DFT results

At the transition-state theory on rev-vdW-DF2//r²SCAN+rVV10 (no better than guessing on published processes) level, the initial uptake of tricarbonyl(trimethylenemethane)ruthenium after the inhibitor C6H6 (100 Pa; a layer with a one-molecule gap in each cell wherever it stays) on clean ruthenium (0001) versus OH-terminated amorphous SiO2 (4.1 OH/nm²) (precursor at 10 Pa) (remark: this method missed its lab check on sticking probabilities; first steps on ideal surfaces, not a film's selectivity; one patch of a glass that a learned potential made; the reference surface relaxed to a lower form; the slab has a lower form; this approach missed its lab check on selectivity; uptake on Ru(0001) may be too high) shows a log10 of the Ru(0001)/SiO2 uptake rate ratio at 150 °C of 8.7.